Simulation summary

We ran r2SCAN-D4//ωB97X-D3(BJ) on the gas-phase dissociative electron attachment e⁻ + Al(iPr)3 → Al(iPr)2 + iPr⁻ (remark: not checked against measurements) and found that its thermodynamic threshold energy at 0 K is 3.10 eV.